Calculated properties

At the r2SCAN+rVV10 level, a surface Hf atom (bonded to 6 O, and to N of the adsorbate; 0.9 Å below the adsorbate-free surface's top heavy atom) beside reacted SiMe2(NMe2)2 (split into C4H12NSi (on Hf and O) and C2H6N (on Hf)) on clean (-111)-oriented monoclinic HfO2 surface (areal coverage of 0.76 per square nanometer) (remark: other products may be lower) shows a min. Hf-O bond distance of 2.04 angstrom, a longest Hf-O bond distance of 2.25 angstrom and a d(Hf–N_ads) of 2.50 angstrom.